{"compound": "RhO(chd) adsorbed on Rh(111)", "system": "chd: 1,3-cyclohexadiene", "method": "rev-vdW-DF2", "minimum Rh(ads)-Rh(surf) bond distance [Å]": 2.59, "minimum adsorbate–surface O–Rh distance [Å]": 2.01, "longest rhodium-carbon bond length in the adsorbate [Å]": 2.27, "longest carbon-carbon bond length in the adsorbate [Å]": 1.54, "adsorbate Rh–O bond length [Å]": 2.02}